DFT results

## melt-quenched amorphous InGaZnO$_{4}$ (quench rate 270 K/ps), O atom (bonded to 2 Ga and 2 Zn at 1.84 to 2.26 Å), non-defective cell, melt-quench realization 8
r2SCAN results
remark: such values missed their lab check; a learned potential made the glass
quadrupole coupling C_Q of ¹⁷O: -3.29 MHz
field-gradient asymmetry η: 0.84